crystal & space group & case & theory & theoretical E$_g$ (direct) [eV] \\
\hline
SrSbPO6 & P312 & on the lattice of SrSbAsO6 & optPBE-vdW & 2.655 \\
Cs4AuCuAs2 & C2/m & - & HISS & 1.848 \\